crystal, space group, method, result
YScAl3N5, Cm, GGA-PBEsol, average distance between Sc and its 6 nearest neighbours 2.227 Å; average distance between Al and its 6 nearest neighbours 2.147 Å
YSc2AlN4, P2/m, GGA-PBE, average distance between Sc and its 6 nearest neighbours 2.270 Å